Computed values

Task: estimate the PBEsol ΔSCF on r2SCAN+rVV10 geometries result for an O atom (bonded to C, and to Hf of the surface) of intact adsorbed acetic acid on hydroxylated monoclinic HfO2(001), with 7.6 bridging OH per nm² (coverage 0.95 per nm²) (remark: its lab check passed, but had no case like this; at best metastable, as a reacted form is lower).
Answer: E_B(O 1s) (adsorbate-free surface E_vac = 0, calibrated to one experimental line) 537.86 eV and binding energy offset of the oxygen 1s photoemission peak from the substrate's own peak 2.46 eV

Task: estimate the r2SCAN ΔSCF on r2SCAN+rVV10 geometries result for an O atom (in C12H14O3Y; bonded to O and C; one of 2 alike) of the adsorbed product of the step O-Y(MeCp)2* + O3 → O-Y(MeCp)(MeCpO3)* (earlier: Y(MeCp)3 binds at O-H and loses MeCp as MeCpH) on (101) face of alpha-cristobalite SiO₂ carrying 4.9 hydroxyls per square nanometre as single silanols (θ = 0.61 nm⁻²) (remark: its lab check passed, but had no case like this; the product may have lower forms; less sure, as electrons probably drifted into a level that the hole pulls down).
Answer: E_B(O 1s) (adsorbate-free surface E_vac = 0, calibrated to one experimental line) 538.70 eV, binding energy offset of the oxygen 1s photoemission peak from the substrate's own peak 0.73 eV and screening component of the substrate-referenced oxygen 1s binding-energy shift -0.70 eV

Task: estimate the PBEsol ΔSCF on r2SCAN+rVV10 geometries result for a surface O atom (bonded to 5 Al; 2.2 Å below the adsorbate-free surface's top heavy atom; one of 2 alike) beside intact adsorbed SnCl4 on clean α-Al₂O₃(0001) (θ = 0.73 nm⁻²) (remark: its lab check passed, but had no case like this; partly dissociated, with a bond stretched by over 18%; at best metastable, as a reacted form is lower).
Answer: E_B(O 1s) (adsorbate-free surface E_vac = 0, calibrated to one experimental line) 535.84 eV and binding energy offset of the oxygen 1s photoemission peak from the substrate's own peak 0.38 eV